## monoclinic ordered RhSn0.75Ge0.25 (Pm, No. 6)
r²SCAN results
single-crystal elastic constant C44: 39.7 GPa
single-crystal elastic constant C55: 81.5 GPa
single-crystal elastic constant C66: 98.5 GPa
single-crystal elastic constant C15: -4.4 GPa
single-crystal elastic constant C25: -1.6 GPa
single-crystal elastic constant C35: 3.4 GPa